With rev-vdW-DF2, we obtain for the reaction NiCl$_2$* → NiCl* + Cl* on Ni-terminated δ-Ni$_2$Si(100) (axes b < a < c) precovered with 3.8 N(CH$_3$)$_2$ per nm² (1.05 nm² cell) (remark: the surface itself rearranges; the layer rearranges into a higher form than its reference, and a lower one may exist) a stretched Ni-Cl bond length in the TS geometry (bond breaking) of 2.75 angstrom, a modulus of the imaginary harmonic frequency of the transition structure on a rigid slab of 37 cm-1, a total net Bader charge of the adsorbed species in the TS geometry of -1.00 e and a ZPVE correction to the forward barrier height of -0.01 eV.
Calculations on Ni(N,N,N',N'-tetramethylethylenediamine)Cl$_2$* + Al(C$_2$H$_5$)$_2$* → Ni(N,N,N',N'-tetramethylethylenediamine)Cl* + Al(C$_2$H$_5$)$_2$Cl* on Al-terminated NiAl(100) (tmeda: tetramethylethylenediamine) with rev-vdW-DF2 (remark: further bonds break past the saddle) yield a stretched Ni-Cl bond length in the TS geometry (bond breaking) of 3.90 angstrom, a Cl-Al bond length in the transition state (forming bond) of 3.13 angstrom, a modulus of the imaginary harmonic frequency of the transition structure on a rigid slab of 45 cm-1, a total net Bader charge of the adsorbed species in the TS geometry of -3.22 e and a ZPVE correction to the forward barrier height of 0.00 eV.